First-principles data

Compound & Space group & System & Functional & Remark & Result \\
\hline
rhombohedral BTO & R3m, no. 160 & erbium-for-barium substitution, for atomic reservoirs at Δμ(Er) = 0 eV and Δμ(Ba) = 0 eV, zero being the pure element & r2SCAN with HSE06 band edges & the guest's 4f shell is frozen; not checked against measurements & defect formation energy at the valence band maximum (q = +1) -3.33 eV; E_form (E_F at midgap) -1.35 eV \\
stibnite antimony sulfide & Pnma, no. 62 & lead-for-antimony substitution, Wyckoff position 4c, coordinated by 6 S at an average distance of 2.84 Å, most favourable growth conditions, Δμ_Pb = -1.42 eV and Δμ_Sb = -0.8 eV relative to the elemental phases & r2SCAN+rVV10 with HSE06 band edges & not checked against measurements & defect formation energy at the valence band maximum (q = +1) 0.12 eV; defect formation energy at the valence band maximum (q = -1) 0.92 eV; E_form (E_F at midgap) 0.00 eV \\
Ga7AlAs8 & F-43m, no. 216 & tungsten-for-gallium substitution, ordered alloy, Wyckoff position 4a, neighbors: 4 As, mean distance 2.46 Å, optimal growth conditions for incorporation on this site, element-referenced chemical potentials W: 0 eV, Ga: -0.75 eV & r2SCAN with HSE06 band edges & not converged with the cell's size; not checked against measurements & defect formation energy at the valence band maximum (q = +2) 2.11 eV \\
tetragonal PbTiO3 & P4mm & interstitial Li, in the growth that favours it most, with chemical potentials relative to the elements of -2.26 eV for Li & r2SCAN with HSE06 band edges + a hydrogenic model with r2SCAN's band mass & a lower state may be missing; not checked against measurements & defect formation energy at the valence band maximum (q = 0) 2.58 eV \\
Ge4Se3S & P-1, no. 2 & sodium-for-germanium substitution, ordered alloy, 2i site, 1 S + 2 Se nearest neighbours at a mean 2.53 Å, under the growth conditions most favourable to the defect, Δμ_Na = -2.17 eV, Δμ_Ge = 0 eV & r2SCAN+rVV10 with HSE06 band edges & not checked against measurements & defect formation energy at the valence band maximum (q = -1) 1.06 eV; E_form (E_F at midgap) 0.33 eV \\
YAl3N4 & Cm, no. 8 & rhodium-for-aluminum substitution, ordered alloy, Wyckoff position 2a, neighbors: 4 N, mean distance 1.95 Å, optimal growth conditions for incorporation on this site, element-referenced chemical potentials Rh: -0.1 eV, Al: -2.23 eV & r2SCAN with HSE06 band edges & the host itself is unstable; the chemical potentials are unsure; not checked against measurements & defect formation energy at the valence band maximum (q = +2) 1.02 eV; defect formation energy at the valence band maximum (q = +1) 1.78 eV; defect formation energy at the valence band maximum (q = 0) 3.28 eV; defect formation energy at the valence band maximum (q = -1) 5.61 eV; defect formation energy at the valence band maximum (q = -2) 8.72 eV; defect formation energy at the valence band maximum (q = -3) 12.45 eV \\
cubic calcium fluoride & - & interstitial argon, at the chemical-potential limit giving the lowest formation energy, Δμ(Ar) = 0 eV (elemental reference) & r2SCAN with HSE06 band edges & a lower state may be missing; not checked against measurements & defect formation energy at the valence band maximum (q = 0) 3.40 eV; E_form (E_F at midgap) 3.40 eV \\
ScAl7N8 & Cm, no. 8 & silver-for-aluminum substitution, atomically ordered alloy, substitution at the 2a Wyckoff site, 4 neighbouring N atoms, average site–N distance 1.91 Å, atoms exchanged with the pure elements & hybrid DFT (HSE06) & not checked against measurements & defect formation energy at the valence band maximum (q = -1) 9.64 eV; defect formation energy at the valence band maximum (q = -2) 11.89 eV \\
rhombohedral bismuth telluride & - & interstitial platinum, at the chemical-potential limit giving the lowest formation energy, Δμ(Pt) = -0.6 eV (elemental reference) & r2SCAN+rVV10 with HSE06 band edges & a lower state may be missing; not checked against measurements & defect formation energy at the valence band maximum (q = 0) 1.37 eV; E_form (E_F at midgap) 1.37 eV \\
c-boron nitride & - & interstitial silicon, at the chemical-potential limit giving the lowest formation energy, Δμ(Si) = 0 eV (elemental reference) & r2SCAN with HSE06 band edges & a lower state may be missing; an unsure finite-size correction; not checked against measurements & defect formation energy at the valence band maximum (q = +3) 6.44 eV \\
2H-molybdenum ditelluride & - & nickel-for-molybdenum substitution, growth conditions chosen to minimise the dopant's formation energy, chemical potentials of -0.14 eV (Ni) and -0.33 eV (Mo) referenced to the elements & r2SCAN+rVV10 with HSE06 band edges & not checked against measurements & defect formation energy at the valence band maximum (q = +1) 1.39 eV; defect formation energy at the valence band maximum (q = 0) 1.86 eV; defect formation energy at the valence band maximum (q = -1) 2.69 eV; E_form (E_F at midgap) 1.86 eV \\
rhombohedral yttrium oxyfluoride & - & nickel-for-yttrium substitution, growth conditions chosen to minimise the dopant's formation energy, chemical potentials of -1.31 eV (Ni) and -8.27 eV (Y) referenced to the elements & r2SCAN with HSE06 band edges & not checked against measurements & defect formation energy at the valence band maximum (q = +2) 0.24 eV; defect formation energy at the valence band maximum (q = +1) 1.27 eV; defect formation energy at the valence band maximum (q = 0) 2.16 eV; defect formation energy at the valence band maximum (q = -1) 4.53 eV; defect formation energy at the valence band maximum (q = -2) 9.04 eV; E_form (E_F at midgap) 1.21 eV \\
molybdite (molybdenum(VI) oxide) & - & interstitial copper, at the chemical-potential limit giving the lowest formation energy, Δμ(Cu) = -0.31 eV (elemental reference) & r2SCAN+rVV10 with HSE06 band edges & a lower state may be missing; not checked against measurements & defect formation energy at the valence band maximum (q = +3) -4.08 eV; defect formation energy at the valence band maximum (q = +2) -3.62 eV; defect formation energy at the valence band maximum (q = +1) -1.77 eV; defect formation energy at the valence band maximum (q = 0) 1.38 eV; E_form (E_F at midgap) -0.37 eV \\
ordered inverse spinel zinc orthostannate & P4122, no. 91 & beryllium-for-tin substitution, growth conditions chosen to minimise the dopant's formation energy, chemical potentials of -4.85 eV (Be) and -3.41 eV (Sn) referenced to the elements & r2SCAN with HSE06 band edges & not checked against measurements & defect formation energy at the valence band maximum (q = +2) 1.83 eV; defect formation energy at the valence band maximum (q = +1) 2.55 eV; defect formation energy at the valence band maximum (q = -1) 5.55 eV; defect formation energy at the valence band maximum (q = -2) 7.28 eV \\
paratellurite (tellurium dioxide) & - & interstitial zinc, chemical potentials referenced to the elemental phases & hybrid DFT (HSE06) & a lower state may be missing; not checked against measurements & defect formation energy at the valence band maximum (q = -2) 7.04 eV \\
YAG (Y3Al5O12) & Ia-3d & Cd on Y's site, in the growth that favours it most, with chemical potentials relative to the elements of -1.42 eV for Cd and -8.43 eV for Y & r2SCAN with HSE06 band edges & not checked against measurements & defect formation energy at the valence band maximum (q = -1) 3.07 eV; E_form (E_F at midgap) -0.06 eV \\
MgZn3Se4 & P-43m, no. 215 & interstitial argon, atomically ordered alloy, growth limit most favourable to defect formation, argon chemical potential of 0 eV measured from the element & r2SCAN with HSE06 band edges & a lower state may be missing; the guest may have taken a host atom's site; not checked against measurements & defect formation energy at the valence band maximum (q = +2) 2.07 eV \\
Al7BN8 & Cm, no. 8 & interstitial tantalum, ordered alloy, chemical potentials referenced to the elemental phases & hybrid DFT (HSE06) & a lower state may be missing; a hybrid suits this metal reservoir poorly; not checked against measurements & defect formation energy at the valence band maximum (q = 0) 4.29 eV; defect formation energy at the valence band maximum (q = -1) 7.31 eV; defect formation energy at the valence band maximum (q = -2) 12.26 eV \\
CdTe (cadmium telluride) & - & potassium-for-cadmium substitution, growth conditions chosen to minimise the dopant's formation energy, chemical potentials of -2.03 eV (K) and -0.95 eV (Cd) referenced to the elements & r2SCAN+rVV10 with HSE06 band edges & not checked against measurements & defect formation energy at the valence band maximum (q = -1) 2.19 eV; E_form (E_F at midgap) 1.40 eV \\
Mg3CdTe4 & P-43m, no. 215 & interstitial fluorine, atomically ordered alloy, growth limit most favourable to defect formation, fluorine chemical potential of -4.83 eV measured from the element & r2SCAN+rVV10 with HSE06 band edges & a lower state may be missing; not checked against measurements & defect formation energy at the valence band maximum (q = +1) 1.45 eV; defect formation energy at the valence band maximum (q = -1) 2.35 eV; E_form (E_F at midgap) 0.98 eV \\
InAl3P4 & P-43m, no. 215 & interstitial palladium, atomically ordered alloy, growth limit most favourable to defect formation, palladium chemical potential of -0.79 eV measured from the element & r2SCAN with HSE06 band edges & a lower state may be missing; an unsure finite-size correction; not checked against measurements & defect formation energy at the valence band maximum (q = +3) 1.79 eV \\
ZrSiO4 (zirconium silicate) & I41/amd, no. 141 & tantalum-for-zirconium substitution, growth conditions chosen to minimise the dopant's formation energy, chemical potentials of -0.56 eV (Ta) and -3.28 eV (Zr) referenced to the elements & r2SCAN with HSE06 band edges & not checked against measurements & defect formation energy at the valence band maximum (q = +1) -3.75 eV; defect formation energy at the valence band maximum (q = 0) 1.07 eV; defect formation energy at the valence band maximum (q = -1) 7.58 eV; E_form (E_F at midgap) -0.53 eV \\
GaAl7N8 & Cm, no. 8 & interstitial manganese, atomically ordered alloy, growth limit most favourable to defect formation, manganese chemical potential of -0.39 eV measured from the element & r2SCAN with HSE06 band edges & a lower state may be missing; the defect may not keep this charge in a larger cell; not checked against measurements & defect formation energy at the valence band maximum (q = -3) 23.73 eV \\
3R-MoS2 & R3m & Br on S's site, on the 3a site with 3 Mo neighbours at a mean 2.40 Å, in the growth that favours it most, with chemical potentials relative to the elements of -1.3 eV for Br and -1.49 eV for S & r2SCAN+rVV10 with HSE06 band edges & not checked against measurements & defect formation energy at the valence band maximum (q = +1) 0.61 eV; defect formation energy at the valence band maximum (q = 0) 1.59 eV; defect formation energy at the valence band maximum (q = -1) 2.96 eV; E_form (E_F at midgap) 1.33 eV \\
Bi3SbTe6 & R-3m, no. 166 & interstitial ruthenium, atomically ordered alloy, growth limit most favourable to defect formation, ruthenium chemical potential of -0.92 eV measured from the element & r2SCAN+rVV10 with HSE06 band edges & a lower state may be missing; the defect may not keep this charge in a larger cell; not checked against measurements & defect formation energy at the valence band maximum (q = +4) 2.26 eV \\
GaAl3P4 & P-43m & In on Ga's site, an ordered alloy, in the growth that favours it most, with chemical potentials relative to the elements of 0 eV for In and -0.29 eV for Ga & r2SCAN with HSE06 band edges & not checked against measurements & defect formation energy at the valence band maximum (q = 0) 0.09 eV; E_form (E_F at midgap) 0.09 eV \\
Si2ON2 & Cmc21 & Mo on Si's site, with the pure elements as reservoirs & hybrid DFT (HSE06) & a hybrid suits this metal reservoir poorly; not checked against measurements & defect formation energy at the valence band maximum (q = -4) 26.33 eV \\
GaAlSb2 & P-4m2, no. 115 & tantalum-for-gallium substitution, chemically ordered alloy, growth conditions giving the lowest formation energy, Δμ(Ta) = -0.41 eV, Δμ(Ga) = -0.32 eV with respect to elemental Ta and Ga & r2SCAN+rVV10 with HSE06 band edges & not checked against measurements & defect formation energy at the valence band maximum (q = +2) 2.70 eV; defect formation energy at the valence band maximum (q = +1) 2.63 eV; defect formation energy at the valence band maximum (q = 0) 2.92 eV; defect formation energy at the valence band maximum (q = -1) 4.34 eV; defect formation energy at the valence band maximum (q = -2) 5.60 eV; E_form (E_F at midgap) 2.92 eV \\
zinc-blende ZnS & F-43m, no. 216 & indium-for-zinc substitution, growth conditions chosen to minimise the dopant's formation energy, chemical potentials of 0 eV (In) and -0.56 eV (Zn) referenced to the elements & r2SCAN with HSE06 band edges & not checked against measurements & defect formation energy at the valence band maximum (q = +1) -1.49 eV; defect formation energy at the valence band maximum (q = -1) 4.84 eV; E_form (E_F at midgap) 0.20 eV \\
trigonal Te & P3121 & interstitial Fe, in the growth that favours it most, with chemical potentials relative to the elements of -0.3 eV for Fe & r2SCAN+rVV10 with HSE06 band edges & an unsure finite-size correction; a lower state may be missing; not checked against measurements & defect formation energy at the valence band maximum (q = +2) 0.99 eV; defect formation energy at the valence band maximum (q = +1) 1.07 eV; defect formation energy at the valence band maximum (q = 0) 1.66 eV; defect formation energy at the valence band maximum (q = -1) 2.29 eV; defect formation energy at the valence band maximum (q = -2) 3.56 eV; E_form (E_F at midgap) 1.38 eV \\
HfZrO4 (HZO) & P21, no. 4 & potassium-for-zirconium substitution, chemically ordered alloy, growth conditions giving the lowest formation energy, Δμ(K) = -2.19 eV, Δμ(Zr) = -9.04 eV with respect to elemental K and Zr & r2SCAN with HSE06 band edges & not checked against measurements & defect formation energy at the valence band maximum (q = +1) 5.05 eV; defect formation energy at the valence band maximum (q = 0) 6.96 eV; defect formation energy at the valence band maximum (q = -1) 7.20 eV; defect formation energy at the valence band maximum (q = -3) 9.90 eV; E_form (E_F at midgap) 1.34 eV \\
alpha-As2Te3 & C2/m & Cd on As's site, on the 4i site with 6 Te neighbours at a mean 2.87 Å, in the growth that favours it most, with chemical potentials relative to the elements of -1.03 eV for Cd and -0.02 eV for As & r2SCAN+rVV10 with HSE06 band edges & not checked against measurements & defect formation energy at the valence band maximum (q = +1) 0.95 eV; defect formation energy at the valence band maximum (q = -1) 0.89 eV; E_form (E_F at midgap) 0.51 eV \\